NaBeP [P-6m2] was studied in HSE12s, where its calculated smallest direct gap equals 2.262 eV.
Within HISS, a (100) film of MgBiS2Br (slab thickness of about 13 Å, indexed in the ordered cell, Bi atoms nearest the surface replaced with Sb) is found to have a calculated smallest direct gap of 2.340 eV.
A (1 1 0)-oriented surface of La2Si2O7 [C2/m] (11.4 Å thick film) was studied in HSE, where its calculated smallest direct gap equals 5.363 eV.
Within HSE, a (11-20)-oriented surface of Li3CuCl4 [R3m] (5.7 Å thick film) is found to have a calculated smallest direct gap of 4.555 eV.
As measured, Lu2O3 (cubic, Ia-3) has a band gap of 5.8 eV. Within HSE03, Lu2O3 [R-3c] is found to have a calculated smallest direct gap of 5.624 eV.
A (0 1 0)-oriented surface of Bi2InS4I [C2/m] (7.9 Å thick film) was studied in HISS+SOC, where its calculated smallest direct gap equals 2.711 eV.
A (0 1 0)-oriented surface of In2Al3P4Sb [Cm] (6.1 Å thick film) was studied in HSE, where its calculated smallest direct gap equals 1.226 eV.
The (001) surface of AgPbAsS3 [P21/c] (7.2 Å film) was studied in HSE, where its calculated smallest direct gap equals 2.225 eV.